First-principles data

Task: estimate the r2SCAN result for O vacancy decorated with 2 H atoms near the amorphous Al2O3/amorphous InGa3Zn2O8 interface (4.9 Å into the amorphous InGa3Zn2O8 from interface 1) (remark: one site in one model; one charge is only metastable; the glass itself may hold the carrier; the passivant doesn't stay bonded at the defect; a nearby site is lower; a lower state of another sort isn't counted; includes a wider rearrangement of the stack; an unsure charge correction; the same calculation in HSE06 missed its lab check).
Answer: transition level above valence band of amorphous InGa3Zn2O8 (+4/+3) 1.73 eV